Computed values

Crystal, Case, Theory, Remark, Result
(101) surface of α-cristobalite SiO2 with 4.9 Q³ silanols/nm², "band of the Si-O stretch of O bonded to Hf and Si (mixed with the Si-O stretch of OH bonded to Si; one mode per cell) at the reacting site after the step O-Hf(OMe)3* → O-HfH(OMe)2* + H2C=O (earlier: Hf(OMe)4 monomer binds at O-H and loses OMe as MeOH), A_cell = 1.6 nm²", rev-vdW-DF2, the product may have lower forms, ⟨d⟩ of the stretching bonds 1.625 Å
amorphous InGaZnO4 with 6.9 OH per nm², "band of the Ga-O stretch of O bonded to Ga and Si (one mode per cell) at the reacting site before the step O-H* + O-SiH2(NEt2)* → (O)2SiH2* + HNEt2 (earlier: SiH2(NEt2)2 binds at O-H and loses NEt2 as HNEt2), 1.2 nm² cell", r²SCAN+rVV10, "one small patch, and a learned potential made the glass", ⟨d⟩ of the stretching bonds 1.807 Å; bond-projected interatomic force constant in Cartesian coordinates 16.6 eV/Å²; contrib. of named motion to band 59 %
Si(001)-(2×1) slab with the remaining surface sites passivated by hydrogen, "band of the Si-Cl stretch of Cl bonded to Si (one mode per cell) at the reacting site before the step Cl* + H* → HCl(g) (with both atoms from the first of two neighbouring top atoms that aren't dimerised (SiH-Cl and GeH-H); each site atom also has an outer H), A_cell = 2.4 nm²", rev-vdW-DF2, -, ⟨d⟩ of the stretching bonds 2.091 Å
"hydroxylated α-Al2O3(1-102), with 4.1 terminal OH and 4.1 bridging OH per nm²", "band of the O-H stretch of hydrogen-bonded OH bonded to three Al (4 modes per cell) at the reacting site before the step O-H* + HfCl4 → O-HfCl3* + HCl, 1.2 nm² cell", rev-vdW-DF2, -, ⟨d⟩ of the stretching bonds 1.030 Å